First-principles data

breaking of the Si–N bond by two molecules of aqueous HF in a SiF3-NHSiH3 cluster representing silicon nitride, associative route in 1 M pre-associated etchant with 3 extra explicit solvent waters; ωB97M-V/SMD//B3LYP-D4 (remark: this method missed its lab check; rough, as its top isn't a saddle; ωB97M-V's Si-N barriers are far below those from measured etch rates); implicit solvation contribution to the free energy barrier at 25 °C -41.9 kJ/mol; ΔH_therm contribution to ΔG‡(25 °C) 5.2 kJ/mol; entropic contribution (−TΔS‡) to the Gibbs free energy of activation at 25 °C -12.3 kJ/mol